First-principles data

Task: estimate the hybrid DFT (HSE06) result for Hf<sub>3</sub>PtZn<sub>2</sub> (P-3m1).
Answer: mean atomic volume 18.2 Å³/atom

Task: estimate the optB88-vdW result for ScMoB<sub>2</sub> (Amm2) (remark: doubtful: it includes the strain energy of another functional's geometry).
Answer: ΔE<sub>f</sub> -0.60 eV per atom